Calculated properties

Task: estimate the LDA (VWN) result for CaMgSn (P4/nmm, no. 129).
Answer: density of states N(E) averaged over approximately EF ± 0.2 eV 0.186 states/eV per atom

Task: estimate the LDA result for GeBi2S4 (R-3m).
Answer: ΔEf -0.4 eV/atom

Q: What does HSE06 give for RbCsMgBr4 (I4mm, no. 107)?
A: The calculated electronic band gap is 4.9 eV.

Task: estimate the LDA result for Ca4Pd4ZnAg (C2/m) (remark: doubtful: it includes the strain energy of another functional's geometry).
Answer: formation energy referenced to the Immm phases of Ca2Pd2Zn and Ca2Pd2Ag -5.982 meV atom⁻¹

Q: What does r2SCAN give for CuZr2 (C2/m, no. 12)?
A: The calculated electronic band gap is 0.0 eV.
As measured, CuZr2 (I4/mmm) has a band gap of 0 eV (a metal, no gap).

Q: What does PET-MAD-S 1.6 (machine-learned potential) give for Ta2ZrC2Si (I4mm, no. 107) (remark: doubtful: the cell is unstable against strain in DFT)?
A: The second-order elastic constant C11 is 384.3 GPa, the second-order elastic constant C12 is 154.5 GPa, the second-order elastic constant C13 is 97.01 GPa, the second-order elastic constant C33 is 184.5 GPa and the second-order elastic constant C44 is -63.90 GPa.

Q: What does r2SCAN give for Sr3PdAs4 (Immm, no. 71) ((001) in-plane biaxial strain of +2.4%, no out-of-plane cell relaxation)?
A: The lowest zone-center optical phonon frequency (negative if imaginary) is 51.26 cm-1.

Task: estimate the HSE06 result for Li2SrPbP2 (P-3m1, no. 164).
Answer: mean atomic volume 21 Å3/atom